Crystal, Symmetry, Functional, Magnetic moment [μB/atom]
MgLa2FeO6, R-3, PBEsol, 0.2